Crystal & Case & Theory & Remark & ²⁹Si isotropic hf coupling (A$_{xx}$ + A$_{yy}$ + A$_{zz}$)/3 [MHz] & ²⁹Si dipolar hyperfine coupling T (A∥ = a$_{iso}$ + 2T) [MHz] \\
\hline
4H-silicon carbide & Os$_\text{Si}$, 4H polytype, charge +2, spin 1, on the quasi-cubic site of Si, about C3v symmetry, nucleus: Si with 4 C at 1.86 to 1.94 Å, 3.11 Å from the atom with the most spin, mean of 3 alike & HSE06 & the isotropic part lacks core polarization & -19.8 & -2.97 \\